At the HSE06 level, HgGeF6 [R-3] (remark: or more) shows a HSE06 minimum direct CB1–CB2 splitting near the CBM of 3 eV and a min[E_CB2(k) − E_CB1(k)] for k near the CBM (HSE06, up to 5 eV) of 5.00 eV.